Calculated properties

We ran r²SCAN+rVV10 on CsSnAsTe (Pmn2<sub>1</sub>, orthorhombic) and found that its enthalpy of formation is -0.53 eV atom⁻¹.
When lutetium protactinium oxide (LuPaO<sub>4</sub>) (R-3m, rhombohedral) is calculated with r2SCAN, the bulk elastic modulus is 207 GPa.
When Na<sub>2</sub>TiGeO<sub>5</sub> (P4/nmm, tetragonal) is calculated with r2SCAN, the enthalpy of formation is -2.44 eV atom⁻¹.
When TiTaGe4 (F222) is calculated with r2SCAN, the magnetization M is 0.00 Bohr magnetons per atom.
We ran r²SCAN+rVV10 on intermetallic Pd<sub>2</sub>Bi (P6<sub>3</sub>/mmc, hexagonal) and found that its enthalpy of formation is -0.22 eV atom⁻¹.
We ran r2SCAN on IrB2 (Pmmn) and found that its cell volume per atom is 9.5 Å^3/atom.
When zirconium iron silicide (ZrFe<sub>2</sub>Si<sub>2</sub>) (I4/mmm, tetragonal) is calculated with r2SCAN, the bulk elastic modulus is 161 GPa.
When rubidium gadolinium lutetium oxide (Rb<sub>2</sub>GdLuO<sub>4</sub>) (P2/m, monoclinic) is calculated with PBEsol, at the ground state's structure, the estimated depth of the Ce³⁺ 5d level below the conduction band edge is 0.16 eV.